Computed values

When the removal of one surface atom as GeF2(g) on F-covered Ge(100) at 4.7 F atoms/nm², starting from the clean p(2×2) buckled-dimer surface (1.28 nm² surface cell) is calculated with RPBE//r2SCAN+rVV10 (remark: not checked against measurements; an upper bound), the lowest-energy removal cost among the sites examined, any ligands taken off the surface is 1.57 eV. We ran rev-vdW-DF2 on substitutional C at a site 0.3 Å below the Ru(10-11) surface (C shifts off the site during geometry optimization) and found that its h_C above the clean-surface top atomic plane is 0.26 angstrom, its C off-centering distance is 1.92 angstrom, its nearest-neighbor C–Ru distance is 1.95 angstrom, its Bader effective charge of C is -0.65 e and its Δr_max (host atoms) is 0.13 angstrom.